First-principles data

At the r²SCAN+rVV10 level, one triplet O2 molecule in amorphous SiOₓ with x = 1.5 (modelled as Si44O66) (at one cell's bottleneck, in a ring of 7 Si and 7 O atoms, centred 2.32 Å from the nearest atom of the undisturbed glass, closest contact O to O 2.50 Å) (remark: the glass is a bond-switching model; the search can miss sites where the gas takes an electron or reacts) shows a diffusion jump length λ of 5.1 Å, a maximum net displacement of a glass atom in the jump over the barrier of 0.4 Å, a migration energy E$_m$ for that individual jump from its shallower side, computed with coarser settings of 0.57 eV and a migration energy E$_m$ for that individual jump from its deeper side, computed with coarser settings of 0.58 eV.

At the r²SCAN+rVV10 level, one Cl2 molecule in vitreous TiSi$_2$O$_6$ (at one cell's bottleneck, in a ring of 1 Ti, 5 Si and 6 O atoms, centred 1.86 Å from the nearest atom of the undisturbed glass, closest contact Cl to O 2.69 Å) (remark: a learned potential made the glass; for the intact gas, which may also react with the glass) shows a diffusion jump length λ of 5.2 Å, a maximum net displacement of a glass atom in the jump over the barrier of 0.9 Å, a migration energy E$_m$ for that individual jump from its shallower side, computed with coarser settings of 0.54 eV and a migration energy E$_m$ for that individual jump from its deeper side, computed with coarser settings of 2.00 eV.

At the r²SCAN+rVV10 level, one N2 molecule in amorphous LaAlO3 (at one cell's bottleneck, centred 1.47 Å from the nearest atom of the undisturbed glass, closest contact N to O 2.46 Å) (remark: a learned potential made the glass; bonds of the glass change; the gas only turns or shifts at the saddle; one of the path's saddles is unconfirmed, so the barrier may be too low; a lower path may be missing) shows a diffusion jump length λ of 0.6 Å, a maximum net displacement of a glass atom in the jump over the barrier of 2.5 Å, a migration energy E$_m$ for that individual jump from its shallower side, computed with coarser settings of 0.45 eV and a migration energy E$_m$ for that individual jump from its deeper side, computed with coarser settings of 1.01 eV.

At the r²SCAN+rVV10 level, one Ne atom in amorphous Ta2O5 (at one cell's bottleneck, in a ring of 5 Ta and 5 O atoms, centred 1.49 Å from the nearest atom of the undisturbed glass, closest contact Ne to O 2.24 Å) (remark: a learned potential made the glass; bonds of the glass change; the barrier is only a lower bound for its path; the top is approximate, as no saddle converged) shows a diffusion jump length λ of 3.8 Å, a maximum net displacement of a glass atom in the jump over the barrier of 0.8 Å, a migration energy E$_m$ for that individual jump from its shallower side, computed with coarser settings of 0.09 eV and a migration energy E$_m$ for that individual jump from its deeper side, computed with coarser settings of 1.50 eV.

At the r²SCAN+rVV10 level, one triplet O2 molecule in vitreous MgAl$_2$O$_4$ (at one cell's bottleneck, in a ring of 4 Al, 1 Mg and 5 O atoms, centred 1.93 Å from the nearest atom of the undisturbed glass, closest contact O to Al 2.22 Å) (remark: a learned potential made the glass; bonds of the glass change; the search can miss sites where the gas takes an electron or reacts; for the intact gas, which may also react with the glass; the gas is partly an ion, which semilocal DFT favours; some of the gas's spin passes to the glass; one of the path's saddles is unconfirmed, so the barrier may be too low; a lower path may be missing) shows a diffusion jump length λ of 1.9 Å, a maximum net displacement of a glass atom in the jump over the barrier of 0.6 Å, a migration energy E$_m$ for that individual jump from its shallower side, computed with coarser settings of 0.98 eV and a migration energy E$_m$ for that individual jump from its deeper side, computed with coarser settings of 1.17 eV.

According to r²SCAN+rVV10, one He atom in amorphous Y2O3 (at one cell's bottleneck, in a ring of 4 Y and 4 O atoms, centred 2.01 Å from the nearest atom of the undisturbed glass, closest contact He to O 2.20 Å) (remark: a learned potential made the glass) has a diffusion jump length λ of 6.3 Å, a maximum net displacement of a glass atom in the jump over the barrier of 0.2 Å, a migration energy E$_m$ for that individual jump from its shallower side, computed with coarser settings of 0.44 eV and a migration energy E$_m$ for that individual jump from its deeper side, computed with coarser settings of 0.45 eV.

At the r²SCAN+rVV10 level, one CO2 molecule in hydrogen-containing amorphous carbon (36 at.% H, cell formula C$_{96}$H$_{54}$) (at one cell's bottleneck, in a ring of 23 C atoms, centred 1.52 Å from the nearest atom of the undisturbed glass, closest contact O to H 1.83 Å) (remark: the glass is a bond-switching model; for the intact gas, which may also react with the glass) shows a diffusion jump length λ of 5.6 Å, a maximum net displacement of a glass atom in the jump over the barrier of 0.6 Å, a migration energy E$_m$ for that individual jump from its shallower side, computed with coarser settings of 0.27 eV and a migration energy E$_m$ for that individual jump from its deeper side, computed with coarser settings of 1.93 eV.

According to r²SCAN+rVV10, one N2 molecule in amorphous Ga2O3 (at one cell's bottleneck, in a ring of 6 Ga and 6 O atoms, centred 1.78 Å from the nearest atom of the undisturbed glass, closest contact N to O 2.30 Å) (remark: a learned potential made the glass; bonds of the glass change; for the intact gas, which may also react with the glass; one of the path's saddles is unconfirmed, so the barrier may be too low; a lower path may be missing) has a diffusion jump length λ of 3.5 Å, a maximum net displacement of a glass atom in the jump over the barrier of 0.9 Å, a migration energy E$_m$ for that individual jump from its shallower side, computed with coarser settings of 0.58 eV and a migration energy E$_m$ for that individual jump from its deeper side, computed with coarser settings of 0.66 eV.